| Formula | Symmetry | System | Functional | Remark | Result |
|---|---|---|---|---|---|
| MnSnSb₂O₈ | Cmmm | - | r²SCAN | not the ground state | electronic DOS in a window of about ±0.4 eV centered on the Fermi energy 0.156 states/eV per atom; degree of spin polarisation around EF 89.01 %; maximum spin magnetic moment on a single atom 4.251 μB |
| alpha-GeTe | R3m | rhodium atom occupying a germanium lattice site, 1 in every 16 substituted | MACE-MPA-0 (machine-learned potential) | - | substitution energy E_sub 0.32 eV |